First-principles data

## AlBN$_2$ (P3m1, #156), (0001)-plane biaxial strain: -1.2%
DFT (LDA) results
calculated electronic band gap: 3.9 eV

## CuSb$_2$GaTe$_5$ (P3m1, #156)
PBEsol+D3(BJ) results
calculated electronic band gap: 0.0 eV